Li3BrI2 (Imm2)
functional: DFT (LDA)
remark: doubtful
directionally averaged hole effective mass (harmonic mean): 1.103 m_0

Fr4HgP2 (R-3m)
functional: DFT (PBEsol)
directionally averaged hole effective mass (harmonic mean): 0.820 m_0
isotropic shear modulus μ (Hill approximation): 6.45 GPa
E_VRH: 16.81 GPa
stiffness matrix element C11: 23.95 GPa
stiffness matrix element C12: 10.10 GPa